formula & symmetry & case & theory & remark & result \\
\hline
L12 CoPt3 & - & - & DFT-r2SCAN & - & mass density 18.62 g/cm3; formation energy with respect to competing phases 60 meV atom⁻¹; cohesive energy of the solid 5.49 eV atom⁻¹; N(EF) 1.54 per eV per atom \\
CsTlO2 & No. 166 & - & r2SCAN+rVV10 & - & mass density 8.52 g/cm3; formation energy with respect to competing phases 5 meV atom⁻¹; cohesive energy of the solid 3.35 eV atom⁻¹ \\
SnSi3Te4 & R3m & - & r2SCAN+rVV10 & - & magnetic moment 0.00 μB per atom \\
AgInSeS & No. 24 & - & DFT-HSE06 & - & theoretical energy band gap 1.22 eV \\
Ca2LaN & P4/nmm & - & DFT-r2SCAN & - & largest local moment 0.08 μB; saturation magnetic polarisation Js 0.05 T; unsigned degree of spin polarisation at EF 2 % \\
Ca4GeN4 & No. 14 & - & DFT-HSE06 & - & theoretical Eg (direct) 2.46 eV \\
Y2Ir2Sn & No. 15 & - & r2SCAN+rVV10, from the Fermi surface & - & average plasma frequency ωp 2.60 eV \\
K6PbSe4 & No. 186 & - & DFT-r2SCAN & - & high-frequency dielectric constant ε∞ 3.95 \\
Nb4ZnSi & No. 124 & (201) face & DFT-r2SCAN & - & WF 3.94 eV \\
GaOsO4 & No. 109 & - & DFT-r2SCAN & - & theoretical energy band gap 0.10 eV \\
BaSi2O5 & C2/c & - & DFT-r2SCAN & - & DOS effective mass of electrons mde 0.48 m₀; density of states effective mass of holes mdh 6.22 m₀; minimum interband spacing to the next-higher band over near-edge electron states 0.72 eV; lightest principal electron mass 0.48 m₀; electron effective mass in the heaviest direction 0.51 m₀; magnitude of the exchange splitting of the conduction band edge 0.00 eV \\
SrAuIn & Pnma & - & r2SCAN+rVV10 & - & bulk modulus K 59 GPa \\
pyrite-type rhodium dioxide & - & - & DFT-r2SCAN & - & elastic shear modulus 149 GPa; Young's modulus E 382 GPa \\
Mg2Ge3O8 & No. 212 & - & G₀W₀@r2SCAN (with r2SCAN's spin-orbit coupling added) & - & smallest direct bandgap in single-shot GW (G₀W₀) with spin–orbit effects 6.41 eV; theoretical energy of the minimum direct gap above Eg in G₀W₀ with SO coupling 0.03 eV \\
PrInO3 & Pnma & - & DFT-r2SCAN & - & mass density 7.27 g/cm3; formation energy with respect to competing phases -32 meV atom⁻¹ \\
Ga2GeS & No. 122 & - & r2SCAN+rVV10 & without LO-TO splitting & maximum zone-center phonon frequency (no LO-TO splitting) 302 cm-1 \\
Sb2Si3O9 & No. 176 & - & the Bethe-Salpeter equation for an X-ray absorption spectrum (on r2SCAN's bands) & at one of O's 2 sites & σ_abs at the first O K-edge XAS peak (BSE) 1.58 Mb \\
SiTeS & P-1 & - & DFT-r2SCAN & - & bulk modulus K 10 GPa \\
PdSnAs & No. 14 & (011) face & DFT-r2SCAN & - & WF 4.37 eV \\
Ti6Sn2N & P-3m1 & - & DFT-r2SCAN & the magnetic order is undecided & largest local moment 0.23 μB; saturation magnetic polarisation Js 0.00 T; unsigned degree of spin polarisation at EF 0.00 %; energy advantage of parallel spin alignment over the best alternative arrangement -3 meV per magnetic atom \\
Li2Sr2Mg15 & No. 166 & (21-31) face & DFT-r2SCAN & - & surface energy 0.74 J/m² \\
BiSbTe3 & No. 10 & - & r2SCAN+rVV10 & - & formation energy per atom -0.20 eV atom⁻¹ \\
ZrGeTe3 & No. 62 & - & Boltzmann equation in r2SCAN+rVV10 & - & fractional contribution of intermode tunnelling to κph at room temperature from the phonon Boltzmann equation in r2SCAN 5.20 %; mean relative phonon linewidth at room temperature (BTE, r2SCAN) 2.14 % \\
chalcopyrite ZnGeAs2 & I-42d & - & AMSET (on HSE06's bands) & - & electron mobility in the photodiode 10317.6 cm²/Vs; hole drift mobility in the photodiode 685.9 cm²/Vs \\